Calculated properties

When the Ca_Ba defect (site 2 of 2) in barium zirconium iron oxide (Ba3ZrFe2O9) in P-3m1, #164 (1 out of 9) is calculated with WC (remark: doubtful: it includes the strain energy of another functional's geometry), the ΔE_sub is 0.5 eV.